MgCdTe2 (space group R3m) | r²SCAN+SOC | S (undoped, τ ∝ 1/DOS, 900 K): -914 μV/K
LiSr2Ge3 (space group Fmmm) | HSE06+SOC | S (undoped, τ ∝ 1/DOS, 300 K): 2 μV/K | S (undoped, τ ∝ 1/DOS, 600 K): 14 μV/K | S (undoped, τ ∝ 1/DOS, 900 K): 24 μV/K
intermetallic BaSn (space group Cmcm) | r²SCAN+SOC (remark: The undoped crystal's own electrons and holes change the coefficient by 10 μV/K or more up to 10²⁰ per cm³ at 300 K, up to 10²⁰ at 600 K and up to 10²¹ at 900 K, and the second set's often at heavier doping and lower temperature too. Those values, of which some even have their sign reversed, hang on the overlap, and on giving electrons and holes the same relaxation time. r2SCAN can close a real gap. HSE06 gives these bands no gap) | S (undoped, τ ∝ 1/DOS, 300 K): 20 μV/K | S (undoped, τ ∝ 1/DOS, 600 K): 43 μV/K | S (undoped, τ ∝ 1/DOS, 900 K): 46 μV/K
SrIn2N2 (strontium indium nitride) (space group P63/mmc) | HSE06+SOC | S (undoped, τ ∝ 1/DOS, 600 K): -920 μV/K | S (undoped, τ ∝ 1/DOS, 900 K): -616 μV/K
Ag2HgSiTeSe3 (space group Cm) | r²SCAN+SOC (remark: The undoped crystal's own electrons and holes change the coefficient by 10 μV/K or more up to 10¹⁹ per cm³ at 600 K and up to 10²⁰ at 900 K, and the second set's often at heavier doping and lower temperature too. Those values, of which some even have their sign reversed, hang on the gap, and on giving electrons and holes the same relaxation time. r2SCAN usually makes a gap too narrow. HSE06 gives these bands a gap of 0.81 eV) | S (undoped, τ ∝ 1/DOS, 300 K): -512 μV/K | S (undoped, τ ∝ 1/DOS, 600 K): -240 μV/K | S (undoped, τ ∝ 1/DOS, 900 K): -157 μV/K
TmSb (space group Fm-3m) | r²SCAN+SOC (remark: The undoped crystal's own electrons and holes change the coefficient by 10 μV/K or more up to 10²¹ per cm³ at 300 K, up to 10²¹ at 600 K and up to 10²¹ at 900 K, and the second set's often at heavier doping and lower temperature too. Those values, of which some even have their sign reversed, hang on the overlap, and on giving electrons and holes the same relaxation time. r2SCAN can close a real gap. In the DFT code and without spin-orbit coupling, HSE06 gives these bands no gap) | S (undoped, τ ∝ 1/DOS, 300 K): -4 μV/K | S (undoped, τ ∝ 1/DOS, 600 K): -6 μV/K | S (undoped, τ ∝ 1/DOS, 900 K): -8 μV/K
pyrochlore Tl2Pt2O7 | r²SCAN+SOC (remark: The undoped crystal's own electrons and holes change the coefficient by 10 μV/K or more up to 10¹⁹ per cm³ at 900 K, and the second set's often at heavier doping and lower temperature too. Those values hang on the gap, and on giving electrons and holes the same relaxation time. r2SCAN usually makes a gap too narrow. HSE06 gives these bands a gap of 1.70 eV) | S (undoped, τ ∝ 1/DOS, 600 K): -698 μV/K | S (undoped, τ ∝ 1/DOS, 900 K): -488 μV/K
Sc4OsCl4 (space group C2/c) | HSE06+SOC (remark: The electrons are so heavy that they may hop rather than move in bands, which the calculation assumes) | S (undoped, τ ∝ 1/DOS, 600 K): 850 μV/K | S (undoped, τ ∝ 1/DOS, 900 K): 651 μV/K
InS (indium sulfide) (space group R3m) | HSE06+SOC | S (undoped, τ ∝ 1/DOS, 900 K): -884 μV/K
CdGa4As4S (space group R3m) | r²SCAN+SOC (remark: The undoped crystal's own electrons and holes change the coefficient by 10 μV/K or more up to 10¹⁸ per cm³ at 900 K, and the second set's often at heavier doping and lower temperature too. Those values hang on the gap, and on giving electrons and holes the same relaxation time. r2SCAN usually makes a gap too narrow. HSE06 gives these bands a gap of 1.17 eV) | S (undoped, τ ∝ 1/DOS, 600 K): -643 μV/K | S (undoped, τ ∝ 1/DOS, 900 K): -424 μV/K
Ag2CdGeTeSe3 (space group Cm) | r²SCAN+SOC (remark: The undoped crystal's own electrons and holes change the coefficient by 10 μV/K or more up to 10¹⁸ per cm³ at 300 K, up to 10¹⁹ at 600 K and up to 10²⁰ at 900 K, and the second set's often at heavier doping and lower temperature too. Those values, of which some even have their sign reversed, hang on the gap, and on giving electrons and holes the same relaxation time. r2SCAN usually makes a gap too narrow. HSE06 gives these bands a gap of 0.65 eV) | S (undoped, τ ∝ 1/DOS, 300 K): -280 μV/K | S (undoped, τ ∝ 1/DOS, 600 K): -133 μV/K | S (undoped, τ ∝ 1/DOS, 900 K): -89 μV/K
SrCaSn2Te4 (strontium calcium tin telluride) (space group P2/m) | r²SCAN+SOC | S (undoped, τ ∝ 1/DOS, 600 K): 226 μV/K | S (undoped, τ ∝ 1/DOS, 900 K): 191 μV/K
Cd2P3I (space group C2/c) | r²SCAN+SOC | S (undoped, τ ∝ 1/DOS, 900 K): -739 μV/K
hexagonal DyH3 | r²SCAN+SOC (remark: The undoped crystal's own electrons and holes change the coefficient by 10 μV/K or more up to 10¹⁹ per cm³ at 300 K, up to 10¹⁹ at 600 K and up to 10²⁰ at 900 K, and the second set's often at heavier doping and lower temperature too. Those values hang on the gap, and on giving electrons and holes the same relaxation time. r2SCAN can close a real gap. In the DFT code and without spin-orbit coupling, HSE06 gives these bands a gap of 0.22 eV) | S (undoped, τ ∝ 1/DOS, 300 K): 36 μV/K | S (undoped, τ ∝ 1/DOS, 600 K): 36 μV/K | S (undoped, τ ∝ 1/DOS, 900 K): 35 μV/K
CuN3 (copper nitride) (space group I41/amd) | r²SCAN+SOC (remark: The undoped crystal's own electrons and holes change the coefficient by 10 μV/K or more up to 10¹⁸ per cm³ at 900 K, and the second set's often at heavier doping and lower temperature too. Those values hang on the gap, and on giving electrons and holes the same relaxation time. r2SCAN usually makes a gap too narrow. HSE06 gives these bands a gap of 2.03 eV) | S (undoped, τ ∝ 1/DOS, 600 K): -450 μV/K | S (undoped, τ ∝ 1/DOS, 900 K): -195 μV/K
half-Heusler YPdSb | r²SCAN+SOC (remark: The undoped crystal's own electrons and holes change the coefficient by 10 μV/K or more up to 10¹⁸ per cm³ at 300 K, up to 10¹⁹ at 600 K and up to 10²⁰ at 900 K, and the second set's often at heavier doping and lower temperature too. Those values hang on the gap, and on giving electrons and holes the same relaxation time. HSE06 gives these bands a gap of 0.34 eV) | S (undoped, τ ∝ 1/DOS, 300 K): 349 μV/K | S (undoped, τ ∝ 1/DOS, 600 K): 192 μV/K | S (undoped, τ ∝ 1/DOS, 900 K): 140 μV/K